First-principles data

LiAgIn2Sn2Se8 (Imm2, no. 44) by HSE06 hybrid DFT → calculated bandgap energy 0.93 eV
Ti2Co7 (Fmmm, no. 69) by optB86b-vdW → calculated bandgap energy 0.00 eV
Na2CO3 (P63/mmc), -1% biaxial strain in the (0001) plane by DFT-LDA → calculated bandgap energy 3.20 eV
IrTe6Br3 (R-3c, no. 167) by HSE06@PBE → calculated bandgap energy 1.57 eV
AgAuZnSiS4 (I-4, no. 82), (001)-plane biaxial strain: +2%, cell clamped out of plane by GLLB-SC → calculated bandgap energy 1.72 eV
PtI2Br (C2/c), -2% biaxial strain in the (001) plane by HSE06 hybrid DFT → calculated bandgap energy 1.05 eV
In4Al3P5As2 (R3m, no. 160), ε_[11-20] = +2%, uniaxial by HSE06 hybrid DFT → calculated bandgap energy 1.64 eV
CoPt2 (I4_1/amd, no. 141), magnetic moments reversed on every other (110) plane by optPBE-vdW → calculated bandgap energy 0.00 eV
Nb5Ge3 (I4/mcm), at 10 GPa by HSEsol → calculated bandgap energy 0.00 eV; vs experiment: Nb5Ge3 (I4/mcm) at ambient pressure: band gap 0 eV (a metal, no gap)
Ga3Ge2 (R-3m, no. 166) by HSE06 hybrid DFT (remark: doubtful: it relaxed to a cell whose proportions differ from the given one's by over 8%) → calculated bandgap energy 0.00 eV
hexagonal MoSi2, biaxially strained by -0.8% in the (10-10) plane by HSE06 hybrid DFT → calculated bandgap energy 0.52 eV
Sc4C3 (I-43d, no. 220), biaxially strained by +1.5% in the (001) plane by DFT (PBEsol) → calculated bandgap energy 0.23 eV
Sr2Pb4O4BrCl3 (P1, no. 1) by r²SCANh → calculated bandgap energy 3.38 eV
In4NSb3 (R3m) by HSE06 hybrid DFT → calculated bandgap energy 0.00 eV
C2H8ClNOSi (P-1) by HSE06+D3(BJ) → calculated bandgap energy 6.76 eV
NiGeO3 (R32, no. 155) by DD-r²SCANH → calculated bandgap energy 3.65 eV